Computed values

DD-r2SCAN run on diamond cubic Si, O interstitial complexed with Au at a substitutional site (O_i–Au_Si), net magnetization 1 μB (q = 0), 0 μB (q = -1) (remark: such values missed their lab check) finished: emission width at 0 K (electron capture at charge 0) = 0.11 eV, emission width at 0 K (hole capture at charge -1) = 0.11 eV
HISS run on BN in F-43m, vanadium dopant on a B site, net magnetization 1 μB (q = +1), 2 μB (q = 0) (remark: such values missed their lab check) finished: emission width at 0 K (electron capture at charge +1) = 0.64 eV, emission width at 0 K (hole capture at charge 0) = 0.61 eV
DD-r2SCAN run on zinc-blende GaP in F-43m, Ir on Ga's site, net spin 0 μB at charge +2 and 1 μB at charge +1 (remark: such values missed their lab check) finished: emission width at 0 K (electron capture at charge +2) = 0.15 eV
DFT-r2SCAN run on HfZrO4 in Pc, Fe on Hf's site, net spin 5 μB at charge -1 and 4 μB at charge -2 (remark: such values missed their lab check) finished: emission width at 0 K (electron capture at charge -1) = 0.51 eV
HISS run on alpha-GaN, N self-interstitial complexed with an In dopant on a Ga site (N_i–In_Ga), net magnetization 1 μB (q = +2), 2 μB (q = +1) (remark: the pair isn't bound at some charges; such values missed their lab check) finished: emission width at 0 K (electron capture at charge +2) = 0.55 eV
DFT-r2SCAN run on 4H-SiC in P63mc, interstitial C next to interstitial C, net spin 0 μB at charge +2 and 1 μB at charge +1 (remark: such values missed their lab check) finished: emission width at 0 K (electron capture at charge +2) = 0.51 eV
DD-r2SCAN run on wurtzite AlN, O interstitial (O_i), overall spin moment 1 μB when the defect charge is -1, 0 μB when it is -2, metastable arrangement when it is -1 (remark: one charge is never the lowest (negative U); such values missed their lab check) finished: emission width at 0 K (electron capture at charge -1) = 0.76 eV, emission width at 0 K (hole capture at charge -2) = 0.44 eV
DFT-r2SCAN run on α-Al2O3 in R-3c, Nb dopant on an Al site (Nb_Al), net magnetization 1 μB (q = +1), 2 μB (q = 0) (remark: such values missed their lab check) finished: emission width at 0 K (electron capture at charge +1) = 0.73 eV, emission width at 0 K (hole capture at charge 0) = 0.69 eV
DFT-HSE06 run on cubic Y2O3 in Ia-3, Ni dopant on an Y site (Ni_Y), Y sublattice position coordinated by 6 O atoms, mean separation 2.28 Å, total spin magnetization 2 μB (charge state -1), 1 μB (charge state -2), metastable state of the -2 defect (remark: one vibration describes it poorly; the host also self-traps holes; such values missed their lab check) finished: emission width at 0 K (hole capture at charge -2) = 0.45 eV
HISS run on hafnon (HfSiO4), N dopant on an O site (N_O), overall spin moment 1 μB when the defect charge is +2, 0 μB when it is +1, metastable arrangement when it is +1 (remark: one charge is never the lowest (negative U); the same atoms are lower as another defect; such values missed their lab check) finished: emission width at 0 K (electron capture at charge +2) = 0.65 eV
DD-r2SCAN run on monoclinic HfO2 in P2_1/c, O vacancy complexed with a N dopant on an O site (V_O–N_O), on O bonded to 4 Hf at 2.20 Å on average and O bonded to 3 Hf at 2.08 Å on average, magnetization 1 μB per cell at charge +2 and 0 μB per cell at charge +1, not the lowest-energy form at charge +2 (remark: one charge is never the lowest (negative U); such values missed their lab check) finished: emission width at 0 K (electron capture at charge +2) = 0.53 eV
DFT-r2SCAN run on zinc-blende GaAs, Ta interstitial (Ta_i), net magnetization 3 μB (q = +2), 2 μB (q = +1) (remark: such values missed their lab check) finished: emission width at 0 K (hole capture at charge +1) = 0.13 eV
HISS run on monoclinic Ga2O3, H interstitial complexed with a Ga vacancy (H_i–V_Ga), Ga sublattice position coordinated by 4 O atoms, mean separation 1.84 Å, total spin magnetization 1 μB (charge state +1), 2 μB (charge state 0), metastable state of the +1 defect (remark: may be a broken-symmetry spin state; one charge is never the lowest (negative U); the spin is unsure; such values missed their lab check) finished: emission width at 0 K (electron capture at charge +1) = 0.61 eV
HISS run on cubic diamond (C), Li at a substitutional site (Li_C), net magnetization 1 μB (q = -2), 0 μB (q = -3) (remark: an unsure charge correction; such values missed their lab check) finished: emission width at 0 K (electron capture at charge -2) = 0.33 eV, emission width at 0 K (hole capture at charge -3) = 0.30 eV
DFT-r2SCAN run on α-Ge, Li interstitial complexed with a vacancy (Li_i–V_Ge), net magnetization 2 μB (q = -1), 1 μB (q = -2) (remark: the spin is unsure; depends on the cell's size; less sure for a partly filled level; such values missed their lab check) finished: emission width at 0 K (hole capture at charge -2) = 0.05 eV
HISS run on A-type La2O3, Si dopant on a La site (Si_La), overall spin moment 1 μB when the defect charge is 0, 0 μB when it is -1, metastable arrangement when it is 0 (remark: one charge is never the lowest (negative U); the host also self-traps holes; such values missed their lab check) finished: emission width at 0 K (hole capture at charge -1) = 0.56 eV
HISS run on rutile TiO2, Mo dopant on a Ti site (Mo_Ti), net magnetization 0 μB (q = +2), 1 μB (q = +1) (remark: depends on the cell's size; the host also self-traps holes; such values missed their lab check) finished: emission width at 0 K (hole capture at charge +1) = 0.50 eV
DFT-HSE06 run on m-ZrO2, Tc dopant on a Zr site (Tc_Zr), net magnetization 2 μB (q = -1), 1 μB (q = -2) (remark: the spin is unsure; the host also self-traps holes; such values missed their lab check) finished: emission width at 0 K (hole capture at charge -2) = 0.53 eV
DD-r2SCAN run on rutile SnO2 in P42/mnm, Co on Sn's site, net spin 1 μB at charge 0 and 2 μB at charge -1, in a metastable form at charge -1 (remark: a lower electronic state was found; such values missed their lab check) finished: emission width at 0 K (electron capture at charge 0) = 0.59 eV, emission width at 0 K (hole capture at charge -1) = 0.49 eV
HISS run on quartz (SiO2) in P3_221, F dopant on an O site complexed with a C dopant on an O site (F_O–C_O), net magnetization 0 μB (q = +1), 1 μB (q = 0) (remark: such values missed their lab check) finished: emission width at 0 K (electron capture at charge +1) = 0.68 eV, emission width at 0 K (hole capture at charge 0) = 0.63 eV
DFT-r2SCAN run on wurtzite ZnO in P6_3mc, Zn vacancy complexed with a F dopant on an O site (V_Zn–F_O), net magnetization 1 μB (q = 0), 0 μB (q = -1) (remark: such values missed their lab check) finished: emission width at 0 K (electron capture at charge 0) = 0.31 eV
DD-r2SCAN run on sphalerite-type CdTe, Mo dopant on a Cd site (Mo_Cd), net magnetization 2 μB (q = +2), 3 μB (q = +1) (remark: such values missed their lab check) finished: emission width at 0 K (electron capture at charge +2) = 0.12 eV
HISS run on zinc-blende SiGe in F-43m, Au dopant on a Si site (Au_Si), chemically ordered alloy, total spin moment of 0 μ_B in the -1 charge state and 1 μ_B in the -2 charge state (remark: the spin is unsure; the same atoms are lower as another defect; such values missed their lab check) finished: emission width at 0 K (hole capture at charge -2) = 0.10 eV
DFT-HSE06 run on beta-Si3N4, Ge dopant on a Si site complexed with a Ge dopant on a Si site (Ge_Si–Ge_Si), overall spin moment 1 μB when the defect charge is -1, 0 μB when it is -2, metastable arrangement when it is -2 (remark: one charge is never the lowest (negative U); such values missed their lab check) finished: emission width at 0 K (hole capture at charge -2) = 0.65 eV